Simulation summary

hybrid DFT (HSE06) gives a V_S center in trigonal ZnS (P3m1, trigonal) (on the 1a site, fractional coordinates 0, 0, 0.34) (remark: further charges may be stable) an E(2+/0) - E_VBM of 1.57 eV, an E_CBM - E(2+/0) of 1.81 eV, an E(0/2−) - E_VBM of 3.13 eV and an E_CBM - E(0/2−) of 0.26 eV.

r2SCAN+rVV10 with HSE06 band edges predicts that a H_i center in rhombohedral ZnCd4Te5 (R3m, rhombohedral) has a ZPL energy for electron capture by the 0 charge state of 1.05 eV, a relaxation energy for electron capture in charge state 0 of 0.59 eV, an average phonon energy for electron capture in charge state 0 of 17 meV, a lower bound on the Huang–Rhys factor S for electron capture in charge state 0 of 35.5, a classical barrier for electron capture by multiphonon emission at a center of charge 0 of 0.09 eV and a luminescence band maximum for radiative capture of an electron by the defect with charge 0 of 0.46 eV.